Simulation summary

[r2SCAN] SrRu2Ge2 (I4/mmm), (101) surface, ending in Ge over Ru: mean of the two principal surface stresses (tension positive) = -0.1 N/m
[r2SCAN] tetragonal HfVSi(001) slab (P4/nmm), terminated by Hf over Si: mean of the two principal surface stresses (tension positive) = -1.2 N/m
[r2SCAN] triclinic AgTiF6(01-1) slab (P-1), terminated by F over 2 F: mean of the two principal surface stresses (tension positive) = 0.1 N/m
[r2SCAN] orthorhombic SrRhPt(101) slab (Imma), terminated by half a layer of Rh over Sr: mean of the two principal surface stresses (tension positive) = 2.4 N/m